r2SCAN gives Mn in an interstitial position (Mn(i)) in cubic ordered In0.25Al0.75P (P-43m) (an ordered alloy) (remark: a lower state may be missing) an unpaired-electron count n_unp at a net charge of +2 of 5, an unpaired-electron count n_unp at a net charge of +1 of 4, an unpaired-electron count n_unp at a net charge of 0 of 3, a local magnetic moment on the Mn atom in charge state +2, within its PAW sphere of 3.93 Bohr magnetons, a local magnetic moment on the Mn atom in charge state +1, within its PAW sphere of 3.61 Bohr magnetons and a local magnetic moment on the Mn atom in charge state 0, within its PAW sphere of 3.09 Bohr magnetons.

r2SCAN gives a Pd dopant on an Al site (Pd(Al)) in cubic ordered Ga0.25Al0.75P (P-43m) (an ordered alloy) (remark: the spin is unsure) an unpaired-electron count n_unp at a net charge of +2 of 1, an unpaired-electron count n_unp at a net charge of -2 of 1, a local magnetic moment on the Pd atom in charge state +2, within its PAW sphere of 0.23 Bohr magnetons and a local magnetic moment on the Pd atom in charge state -2, within its PAW sphere of 0.37 Bohr magnetons.

r2SCAN+rVV10 gives Al in an interstitial position (Al(i)) in tetragonal ordered Mg0.5Zn0.5Se (P-4m2) (an ordered alloy) (remark: the spin is unsure; a lower state may be missing) an unpaired-electron count n_unp at a net charge of +3 of 0.0, an unpaired-electron count n_unp at a net charge of +1 of 0.0, an unpaired-electron count n_unp at a net charge of 0 of 1, an unpaired-electron count n_unp at a net charge of -1 of 0.0 and a local magnetic moment on the Al atom in charge state 0, within its PAW sphere of 0.11 Bohr magnetons.

r2SCAN+rVV10 predicts that a Ba dopant on an Al site (Ba(Al)) in cubic AlSb (F-43m) has an unpaired-electron count n_unp at a net charge of +1 of 0.0, an unpaired-electron count n_unp at a net charge of 0 of 1, an unpaired-electron count n_unp at a net charge of -1 of 0.0 and a local magnetic moment on the Ba atom in charge state 0, within its PAW sphere of 0.03 Bohr magnetons.